DFT results

| Compound | System | Method | Remark | Result |
|---|---|---|---|---|
| Ru substituting for Al at the Σ3 (112)[1-10] symmetric tilt grain boundary in IrAl with the CsCl structure | Γ = 1/0.88 atoms/nm² | r2SCAN | not checked against measurements | solute-induced change in the work of separation per solute atom in the Rice-Wang model, lowest-energy site on either fracture surface (negative = embrittling) 0.07 eV; change in work of separation per area, solute in the most favourable surface site on either side of the fracture 0.01 J/m2; ΔE_seg,surf vs substitutional site in bulk IrAl, most stable site on either fracture surface, negative if bound -1.21 eV |
| Cl at the fcc Cu Σ7 (321)[-111] symmetric tilt GB | Γ = 1/0.96 atoms/nm² | r2SCAN | only its sign was checked against measurements | solute-induced change in the work of separation per solute atom in the Rice-Wang model, solute staying where cleavage leaves it (negative = embrittling) -2.59 eV; change in ideal work of separation per area, solute remaining where cleavage leaves it -0.43 J/m2 |
| Mg at the Σ17 (530)[001] symmetric tilt grain boundary in bcc Mo | one solute atom per 0.87 nm² | RPBE | only its sign in r2SCAN was checked against measurements | solute-induced change in the work of separation per solute atom in the Rice-Wang model, lowest-energy site on either fracture surface (negative = embrittling) -1.70 eV |
| S replacing Si at the coincidence heterointerface of the tetragonal polymorph of WSi2, (110) face, and the Ta-terminated (0001) face of WC-prototype TaN | A = 0.71 nm² per solute, coincidence lattice of 4:9 surface meshes, azimuthal rotation 0.2°, TaN strained by 3.1% and 2.3% | r2SCAN | this method missed its lab check; an idealized interface, with no sites tried inside the TaN; the host has moments that may be an artifact; the conductor would break within itself first | Rice-Wang strengthening energy per solute atom (positive = strengthening, negative = embrittling), solute remaining on the TaN surface -3.77 eV; ΔW_sep/A, solute on the TaN fracture surface -0.85 J/m2 |
| H at the coherent Rh(111)/Ru(0001) interface | solute coverage 1 atom per 0.75 nm², 1:1 coincidence cell, 0° rotation, Ru strained -0.6% and -0.6% | r2SCAN | this method missed its lab check; an idealized interface, with no sites tried inside the Ru; the host has moments that may be an artifact; the conductor would break within itself first | Rice-Wang change in work of separation per solute atom, solute on the Rh fracture surface (negative if embrittling) -0.82 eV; work of separation with solute minus that without, per area (solute on the Rh side of the fracture) -0.18 J/m2 |
| Ti substituting for Al at the Σ5 (210)[001] symmetric tilt grain boundary in L1_2-Al3Sc | Γ = 1/1.12 atoms/nm² | r2SCAN | not checked against measurements | solute-induced change in the work of separation per solute atom in the Rice-Wang model, lowest-energy site on either fracture surface (negative = embrittling) 0.29 eV; change in work of separation per area, solute in the most favourable surface site on either side of the fracture 0.04 J/m2; ΔE_seg,surf vs substitutional site in bulk Al3Sc, most stable site on either fracture surface, negative if bound -0.22 eV |
| Zn segregant at the Al-terminated Mo(110)/α-Al2O3(0001) coincidence interface | A = 0.77 nm² per solute, coincidence lattice of 11:4 surface meshes, azimuthal rotation 7.1°, Al2O3 strained by 2.4% and -3.9% | RPBE | the same calculation in r2SCAN missed its lab check; an idealized interface, with no sites tried inside the Al2O3; the cell's two interfaces act on each other across the thin layer | Rice-Wang change in work of separation per solute atom, solute on the Mo fracture surface (negative if embrittling) -0.71 eV |
| Sn at the coincidence-site-lattice interface Cu(111)/bcc Ta(110) | solute coverage 1 atom per 0.78 nm², 14:10 coincidence cell, 10.2° rotation, Ta strained 3.1% and -2.7% | RPBE | the same calculation in r2SCAN missed its lab check; an idealized interface, with no sites tried inside the Ta; the conductor would break within itself first | Rice-Wang change in work of separation per solute atom, solute on the Ta fracture surface (negative if embrittling) -0.67 eV |
| interstitial O at the metastable form of the coincidence interface of Si-terminated NiSi2(111) with O-terminated α-quartz SiO2(0001) | one solute atom per 0.88 nm², matched at 7:4 surface cells, rotated by 19.1°, SiO2 strained by 2.4% and 2.4% | PBEsol | the same calculation in r2SCAN missed its lab check; an idealized interface, with no sites tried inside the SiO2; the partner has distorted; the clean interface may be only metastable; the conductor would break within itself first; the fracture surfaces are metastable; the bare oxygen-rich face may have a lower form | Rice-Wang strengthening energy per solute atom (positive = strengthening, negative = embrittling), solute remaining on the NiSi2 surface 0.15 eV |
| Ta at the (11-24)[1-100] symmetric tilt grain boundary in hcp Ru | one solute atom per 0.65 nm² | PBEsol | only its sign in r2SCAN was checked against measurements | solute-induced change in the work of separation per solute atom in the Rice-Wang model, lowest-energy site on either fracture surface (negative = embrittling) 0.02 eV |
| phosphorus at the Σ9 (114)[1-10] symmetric tilt grain boundary in fcc iridium | Γ = 1/1.25 atoms/nm² | PBEsol | only its sign in r2SCAN was checked against measurements; the parted cell's thin grains changed as it relaxed | solute-induced change in the work of separation per solute atom in the Rice-Wang model, lowest-energy site on either fracture surface (negative = embrittling) -1.70 eV |
| substitutional As on Si sites at the (111) twin boundary of MnP-type NiSi | Γ = 1/1.14 atoms/nm² | PBEsol | not checked against measurements; the cut leaves faces that lie above the crystal's plain ones | solute-induced change in the work of separation per solute atom in the Rice-Wang model, lowest-energy site on either fracture surface (negative = embrittling) -1.04 eV |
| C at the coincidence interface of Rh(111) with N-terminated TiN(111) | one solute atom per 1.00 nm², matched at 16:13 surface cells, rotated by 13.9°, TiN strained by -0.4% and -0.4% | PBEsol | the same calculation in r2SCAN missed its lab check; an idealized interface, with no sites tried inside the TiN | Rice-Wang strengthening energy per solute atom (positive = strengthening, negative = embrittling), solute remaining on the TiN surface -1.04 eV |
| Sb substituting for Si at the coincidence interface of C54 TiSi2(001) with Si-terminated 3C-SiC(111) | 1 solute atom/0.59 nm², supercell matching 3:7 surface cells, rotation θ = 10.7°, ε(SiC) = 1.6%, 1%, with a < b < c | RPBE | the same calculation in r2SCAN missed its lab check; an idealized interface, with no sites tried inside the SiC; includes a transfer of charge that parted faces wouldn't have | Rice-Wang strengthening energy per solute atom (positive = strengthening, negative = embrittling), solute remaining on the SiC surface -1.80 eV |
| Mn substituting for Co at the Σ11 (113)[1-10] symmetric tilt grain boundary in fluorite CoSi2 | one solute atom per 0.94 nm² | r2SCAN | not checked against measurements; the fracture surfaces are metastable; the host has moments that may be an artifact | solute-induced change in the work of separation per solute atom in the Rice-Wang model, lowest-energy site on either fracture surface (negative = embrittling) -0.61 eV; change in work of separation per area, solute in the most favourable surface site on either side of the fracture -0.10 J/m2; ΔE_seg,surf vs substitutional site in bulk CoSi2, most stable site on either fracture surface, negative if bound -1.72 eV |
| Al-site Cl at the commensurate Al3Sc(111)/TiN(111) heterointerface, Ti-terminated on the TiN side | A = 0.87 nm² per solute, coincidence lattice of 1:4 surface meshes, azimuthal rotation 0°, TiN strained by -3.4% and -3.4% | r2SCAN | this method missed its lab check; an idealized interface, with no sites tried inside the TiN; the conductor would break within itself first | Rice-Wang strengthening energy per solute atom (positive = strengthening, negative = embrittling), solute remaining on the Al3Sc surface -2.84 eV; ΔW_sep/A, solute on the Al3Sc fracture surface -0.52 J/m2 |
| Mg at the Σ11 (113)[1-10] symmetric tilt grain boundary in fcc Rh | one solute atom per 0.84 nm² | PBEsol | only its sign in r2SCAN was checked against measurements | solute-induced change in the work of separation per solute atom in the Rice-Wang model, lowest-energy site on either fracture surface (negative = embrittling) -0.91 eV |
| Cu substituting for Ni at the Σ3 (112)[1-10] symmetric tilt grain boundary in NiAl with the CsCl structure | Γ = 1/0.80 atoms/nm² | RPBE | not checked against measurements | solute-induced change in the work of separation per solute atom in the Rice-Wang model, lowest-energy site on either fracture surface (negative = embrittling) -0.31 eV |
| C_i at the (011) twin in C54 TiSi2 | solute coverage of one atom per 1.13 nm², a < b < c setting | RPBE | not checked against measurements; the fracture surfaces are metastable | solute-induced change in the work of separation per solute atom in the Rice-Wang model, solute staying where cleavage leaves it (negative = embrittling) -1.47 eV |
| Ru at an Al site of the [001] Σ5 (310) symmetric tilt grain boundary in θ-CuAl2 | Γ = 1/0.91 atoms/nm² | PBEsol | not checked against measurements | solute-induced change in the work of separation per solute atom in the Rice-Wang model, solute staying where cleavage leaves it (negative = embrittling) 0.54 eV |
| F at the coincidence boundary between Mo (110) and hexagonal wurtzite AlN (000-1) terminated by N | A = 0.84 nm² per solute, coincidence lattice of 6:5 surface meshes, azimuthal rotation 19.5°, AlN strained by 1.4% and -0.6% | PBEsol | the same calculation in r2SCAN missed its lab check; an idealized interface, with no sites tried inside the AlN; a lower, rearranged form isn't counted; a lower, rearranged form on a fracture surface isn't counted; includes a transfer of charge that parted faces wouldn't have | Rice-Wang strengthening energy per solute atom (positive = strengthening, negative = embrittling), solute remaining on the AlN surface -0.47 eV |
| interstitial C at the coincidence interface of Al-terminated θ-CuAl2(001) with Ti(0001) | solute coverage 1 atom per 1.08 nm², 3:15 coincidence cell, 15° rotation, Ti strained 0.1% and -3.6% | r2SCAN | this method missed its lab check; an idealized interface, with no sites tried inside the Ti; the partner has distorted; the host has moments that may be an artifact; the interface was relaxed in a higher electronic state; the conductor would break within itself first | Rice-Wang strengthening energy per solute atom (positive = strengthening, negative = embrittling), solute remaining on the CuAl2 surface 2.33 eV; ΔW_sep/A, solute on the CuAl2 fracture surface 0.35 J/m2 |
| Σ5 (310)[001] symmetric tilt coincidence-site-lattice boundary in CsCl-type RuAl with P occupying the Ru site | Γ = 1/0.84 atoms/nm² | r2SCAN | not checked against measurements | solute-induced change in the work of separation per solute atom in the Rice-Wang model, lowest-energy site on either fracture surface (negative = embrittling) -1.74 eV; change in work of separation per area, solute in the most favourable surface site on either side of the fracture -0.33 J/m2; ΔE_seg,surf vs substitutional site in bulk RuAl, most stable site on either fracture surface, negative if bound -4.14 eV |
| Sn at the coincidence interface of Cu(111) with N-terminated TiN(111) | one solute atom per 0.66 nm², matched at 4:3 surface cells, rotated by 30°, TiN strained by -2.4% and -2.4% | r2SCAN | this method missed its lab check; an idealized interface, with no sites tried inside the TiN | Rice-Wang change in work of separation per solute atom, solute on the Cu fracture surface (negative if embrittling) -1.58 eV; work of separation with solute minus that without, per area (solute on the Cu side of the fracture) -0.38 J/m2 |
| substitutional Al on the Si site at the Si-terminated CoSi2(111)/β-Si3N4(0001) coincidence interface | A = 0.49 nm² per solute, coincidence lattice of 4:1 surface meshes, azimuthal rotation 0°, Si3N4 strained by -1.2% and -1.2% | r2SCAN | this method missed its lab check; an idealized interface, with no sites tried inside the Si3N4; the fracture surfaces are metastable; includes a transfer of charge that parted faces wouldn't have | Rice-Wang strengthening energy per solute atom (positive = strengthening, negative = embrittling), solute remaining on the Si3N4 surface 1.41 eV; ΔW_sep/A, solute on the Si3N4 fracture surface 0.46 J/m2 |
| interstitial H at the coincidence interface of B20 CoSi(001) with Ru(0001) | solute coverage 1 atom per 0.96 nm², 5:15 coincidence cell, 11.6° rotation, Ru strained 2.5% and -1.4% | PBEsol | the same calculation in r2SCAN missed its lab check; an idealized interface, with no sites tried inside the Ru; the interface was relaxed in a higher electronic state; the conductor would break within itself first | Rice-Wang change in work of separation per solute atom, solute on the Ru fracture surface (negative if embrittling) -0.71 eV |
| W at the Mo(110)/bcc Ta(110) coincidence interface | solute coverage 1 atom per 0.63 nm², 9:8 coincidence cell, 19.5° rotation, Ta strained 1.1% and 1.1% | r2SCAN | this method missed its lab check; an idealized interface, with no sites tried inside the Ta; an atom of the conductor has entered the other material | Rice-Wang change in work of separation per solute atom, solute on the Mo fracture surface (negative if embrittling) 0.00 eV; work of separation with solute minus that without, per area (solute on the Mo side of the fracture) 0.00 J/m2 |
| interfacial Ag in the Cu(111)/N-TaN(0001) coincidence interface (N-terminated TaN, WC structure type) | A = 0.66 nm² per solute, coincidence lattice of 4:3 surface meshes, azimuthal rotation 30°, TaN strained by -0.6% and -0.6% | r2SCAN | this method missed its lab check; an idealized interface, with no sites tried inside the TaN; the fracture surfaces are metastable; the host has moments that may be an artifact | Rice-Wang change in work of separation per solute atom, solute on the Cu fracture surface (negative if embrittling) -0.54 eV; work of separation with solute minus that without, per area (solute on the Cu side of the fracture) -0.13 J/m2 |
| silver at the coincidence-lattice interface of copper (111) with the (0001) face of β-phase Si3N4 | A = 0.50 nm² per solute, coincidence lattice of 9:1 surface meshes, azimuthal rotation 0°, Si3N4 strained by -0.3% and -0.3% | r2SCAN | this method missed its lab check; an idealized interface, with no sites tried inside the Si3N4; may not be fully relaxed; the conductor would break within itself first; the fracture surfaces are metastable; includes a transfer of charge that parted faces wouldn't have | Rice-Wang strengthening energy per solute atom (positive = strengthening, negative = embrittling), solute remaining on the Si3N4 surface 0.27 eV; ΔW_sep/A, solute on the Si3N4 fracture surface 0.09 J/m2 |
| C-for-Si substitution at the (112)[1-10] symmetric tilt grain boundary in WSi2 with the C11b structure | Γ = 1/0.82 atoms/nm² | RPBE | not checked against measurements | solute-induced change in the work of separation per solute atom in the Rice-Wang model, lowest-energy site on either fracture surface (negative = embrittling) 0.76 eV |
| interstitial C at the coincidence interface of Si-terminated CoSi2(111) with Ti(0001) | one solute atom per 0.86 nm², matched at 7:12 surface cells, rotated by 10.9°, Ti strained by -2.2% and -2.2% | r2SCAN | this method missed its lab check; an idealized interface, with no sites tried inside the Ti; the partner has distorted; the fracture surfaces are metastable; the host has moments that may be an artifact; the interface was relaxed in a higher electronic state; the conductor would break within itself first | Rice-Wang strengthening energy per solute atom (positive = strengthening, negative = embrittling), solute remaining on the CoSi2 surface 3.82 eV; ΔW_sep/A, solute on the CoSi2 fracture surface 0.71 J/m2 |
| interstitial C at the MoSi2(110)/TaN(0001) coincidence interface (tetragonal MoSi2, Ta-terminated WC-type TaN) | A = 0.71 nm² per solute, coincidence lattice of 4:9 surface meshes, azimuthal rotation 0.1°, TaN strained by 2.8% and 2.5% | PBEsol | the same calculation in r2SCAN missed its lab check; an idealized interface, with no sites tried inside the TaN; a lower, rearranged form isn't counted; the conductor would break within itself first | Rice-Wang strengthening energy per solute atom (positive = strengthening, negative = embrittling), solute remaining on the MoSi2 surface 0.13 eV |